1. Cs2BiOF5 (space group I4mm): r2SCAN minimum optical phonon frequency ω_min at the Γ point (imaginary modes negative) 40.55 cm⁻¹
2. PbCaS2 (space group R-3m): PBEsol Debye temperature Θ_D from the average sound velocity 292.8 K
3. In2Al2PSb3 (space group R3m), (0001) in-plane biaxial strain of -1%: AM05 average volume per atom 30 Å³/atom
4. La2AsTe (space group R-3m), (11-20) in-plane biaxial strain of -0.5%: LDA D(E) averaged from about 0.2 eV below to about 0.2 eV above E_F 0.384 states/eV per atom, average band velocity magnitude at E_F 6.346 10⁵ m/s, ΔE vs. the undeformed cell 0.606 meV/atom, mean in-plane stress σ_∥ (positive = tensile) -0.655 GPa
5. rocksalt CdS, [110] axis strained by +1%, remaining dimensions unchanged: GW (G0W0@r2SCAN) calculated minimum direct band gap 2.631 eV; vs observed: unstrained CdS (hexagonal, P63mc): band gap = 2.53 eV
6. Br2ICl (space group C2/m): r2SCAN+D3(BJ) (remark: doubtful: it relaxed to a cell whose proportions differ from the given one's by over 8%) average volume per atom 33 Å³/atom
7. ZrV2C (space group P63/mmc): PBEsol formation enthalpy -0.3 eV atom⁻¹
8. Mg2Zn3S2Se3 (space group R3m): PBEsol hole eff. mass (directional harmonic avg.) 0.372 m₀
9. RbMg4Bi3 (space group P4/mmm): r2SCAN volumetric mass density 5.122 g/cm^3, mean nearest-neighbor separation 3.056 Å, lattice parameter a 4.791 Å, average distance from the Bi site to its first coordination shell 2.966 Å
10. Li2Zn2PSb (space group R3m): SevenNet-0 (machine-learned potential) average volume per atom 19 Å³/atom
11. H8PNF2 (space group F-43m): RPA@r2SCAN formation enthalpy -0.6 eV atom⁻¹
12. Pb2TeBrCl (space group C2/m): r2SCAN+rVV10 formation enthalpy -1.0 eV atom⁻¹